DFT results

| Compound | Symmetry | System | Method | Remark | Result |
|---|---|---|---|---|---|
| orthorhombic CoNi5 | Cmmm, orthorhombic | - | PET-OMat-S (machine-learned potential) | - | lowest optical phonon frequency at Γ (imaginary shown as negative) 183.4 cm-1 |
| AuPd4NiSn2 | Amm2 | - | SevenNet-0 (machine-learned potential) | - | lowest optical phonon frequency at Γ (imaginary shown as negative) 30.94 cm-1 |
| rhombohedral ZrTi3Se8 | R-3m, rhombohedral | - | N12 | doubtful: it includes the strain energy of another functional's geometry | ΔH_f -1.07 eV per atom |
| tetragonal Nb5WMn4 | P4/mmm, tetragonal | - | PET-OMat-S (machine-learned potential) | - | lowest optical phonon frequency at Γ (imaginary shown as negative) 51.79 cm-1 |
| Ni2In-type MnFeGe | P6_3/mmc, hexagonal | +1% uniaxial strain along [1-100] | MACE-MPA-0 (machine-learned potential) | - | strain energy 0.538 meV/atom; uniaxial stress σ (positive in tension) 1.324 GPa |
| monoclinic NiCu2Sn4 | C2/m, monoclinic | - | PET-OMat-S (machine-learned potential) | - | volume per atom 19.4 A^3/atom |
| tetragonal Mg3BN3 | P4/mmm, tetragonal | +1.5% biaxial strain in the (100) plane, other dimensions held | PET-MAD-S 1.6 (machine-learned potential) | without LO-TO splitting | top zone-centre optical mode 1728 cm-1 |
| Cr2Ir2C | R-3m | - | vdW-DF2 | - | ΔH_f -0.16 eV per atom |
| rhombohedral La2CoCrO6 | R-3, rhombohedral | - | BEEF-vdW | - | volume per atom 11.7 A^3/atom |
| orthorhombic Hg3ZnS4 | Amm2, orthorhombic | - | DFT (PBEsol) | - | volume per atom 23.8 A^3/atom |
| orthorhombic AsSe | Cmc2_1, orthorhombic | at 4.5 GPa | rev-vdW-DF2 | - | density of states within about 0.4 eV of the Fermi energy 0.384 states/eV per atom |
| tetragonal La2Ru3CoAl4 | P-4m2, tetragonal | on the lattice of La2Ru3CoGa4 | optB88-vdW | - | density of states within about 0.2 eV of the Fermi energy 0.494 states/eV per atom |